When C12H12N2O2S in P-1 is calculated with r2SCAN+rVV10, the occupation n_2p per N atom is 3.2, the occupied N 2p band center relative to the valence band maximum is -4.73 eV, the occupation n_3p per S atom is 4.3 and the occupied S 3p band center relative to the valence band maximum is -1.37 eV.
We ran r²SCAN on SrYGa3 in Cmcm and found that its occupation n_4d per Y atom is 1.9, its DOS-weighted average of E − EF over occupied Y 4d states is -1.89 eV, its occupation n_4s per Ga atom is 1.1, its DOS-weighted average of E − EF over occupied Ga 4s states is -6.61 eV, its occupation n_4p per Ga atom is 2.6 and its DOS-weighted average of E − EF over occupied Ga 4p states is -2.31 eV.
When Sc5MgPt6 in Immm is calculated with r²SCAN, the occupation n_3d per Sc atom is 1.8, the DOS-weighted average of E − EF over occupied Sc 3d states is -3.10 eV, the occupation n_5d per Pt atom is 9.1 and the DOS-weighted average of E − EF over occupied Pt 5d states is -3.73 eV.
When BaCu2Ge in Pmmn is calculated with r²SCAN, the occupation n_5p per Ba atom is 6.0, the DOS-weighted average of E − EF over occupied Ba 5p states is -14.22 eV, the occupation n_3d per Cu atom is 9.8, the DOS-weighted average of E − EF over occupied Cu 3d states is -3.34 eV, the occupation n_4s per Ge atom is 1.6 and the DOS-weighted average of E − EF over occupied Ge 4s states is -8.84 eV.
We ran r²SCAN on Ti4AsTe5 in C2/m and found that its occupation n_3d per Ti atom is 2.9, its DOS-weighted average of E − EF over occupied Ti 3d states is -2.23 eV, its occupation n_4s per As atom is 1.6, its DOS-weighted average of E − EF over occupied As 4s states is -11.97 eV, its occupation n_4p per As atom is 3.9 and its DOS-weighted average of E − EF over occupied As 4p states is -4.08 eV.
We ran r2SCAN+rVV10 on C24H16Cl2Cu2N2O2 in P-1 and found that its occupation n_2p per C atom is 2.6, its occupied C 2p band center relative to the valence band maximum is -6.09 eV, its occupation n_2p per O atom is 3.8, its occupied O 2p band center relative to the valence band maximum is -7.11 eV, its occupation n_3p per Cl atom is 5.6 and its occupied Cl 3p band center relative to the valence band maximum is -3.95 eV.
We ran r²SCAN on Hf2Nb4C3P3 in C2/c and found that its occupation n_5d per Hf atom is 3.0, its occupation n_4d per Nb atom is 4.1, its DOS-weighted average of E − EF over occupied Nb 4d states is -3.68 eV, its occupation n_2p per C atom is 3.2, its DOS-weighted average of E − EF over occupied C 2p states is -4.31 eV and its occupation n_3p per P atom is 3.7.
We ran r²SCAN on Er4Ni2InGe4 in C2/m and found that its occupation n_5p per In atom is 2.1, its DOS-weighted average of E − EF over occupied In 5p states is -3.14 eV, its occupation n_4s per Ge atom is 1.3, its DOS-weighted average of E − EF over occupied Ge 4s states is -9.07 eV, its occupation n_4p per Ge atom is 3.1 and its DOS-weighted average of E − EF over occupied Ge 4p states is -3.07 eV.
When Ba2AuHfTe5 in Cmc21 is calculated with r2SCAN+rVV10, the occupation n_5p per Ba atom is 6.0, the DOS-weighted average of E − EF over occupied Ba 5p states is -13.34 eV, the occupation n_5d per Au atom is 9.7, the DOS-weighted average of E − EF over occupied Au 5d states is -4.10 eV, the occupation n_5d per Hf atom is 2.7 and the occupation n_5s per Te atom is 1.8.
We ran r2SCAN+rVV10 on C13H13NO3 in P-1 and found that its occupation n_2p per C atom is 2.7, its occupied C 2p band center relative to the valence band maximum is -4.92 eV, its occupation n_1s per H atom is 0.7, its occupied H 1s band center relative to the valence band maximum is -5.39 eV, its occupation n_2p per O atom is 4.5 and its occupied O 2p band center relative to the valence band maximum is -3.81 eV.
We ran r2SCAN+U+rVV10 on TlMn2InBr8 in C2/m and found that its occupation n_6s per Tl atom is 2.0, its occupied Tl 6s band center relative to the valence band maximum is -3.35 eV, its occupation n_6p per Tl atom is 0.7, its occupation n_3d per Mn atom is 5.2, its occupied Mn 3d band center relative to the valence band maximum is -3.20 eV and its occupation n_5s per In atom is 0.9.
When C12H16CuN4O4 in P21/c is calculated with r2SCAN+rVV10, the occupation n_2p per N atom is 3.2, the occupied N 2p band center relative to the valence band maximum is -5.95 eV, the occupation n_1s per H atom is 0.6, the occupied H 1s band center relative to the valence band maximum is -6.46 eV, the occupation n_3d per Cu atom is 9.2 and the occupied Cu 3d band center relative to the valence band maximum is -2.34 eV.